Calculated properties

hexagonal close-packed iridium; GFN1-xTB (tight binding); bulk modulus B0 211 GPa [observed: Ir (fcc, Fm-3m): bulk modulus 370 GPa]
Cr1 Hf1 N3 Ta1 (Imm2); SevenNet-0 (machine-learned potential); bulk modulus B0 272 GPa
B2 AlPd; SCAN; bulk modulus B0 178 GPa
Hf2 Mo1 V2 W1 (C2/m); SevenNet-0 (machine-learned potential); bulk modulus B0 175 GPa
Cd2Hg2STe3 (Pm); DFT-PBEsol; bulk modulus B0 45 GPa
zinc blende zirconium(IV) carbide; DFT-r2SCAN; bulk modulus B0 152 GPa [observed: ZrC (Fm-3m): bulk modulus 220 GPa (single crystal, 298 K)]
Ga2 In1 P3 (P63mc); PET-OMat-S+D3(BJ) (machine-learned potential); bulk modulus B0 75 GPa
Cr1 Fe1 P2 (P-3m1); MACE-MPA-0 (machine-learned potential); bulk modulus B0 147 GPa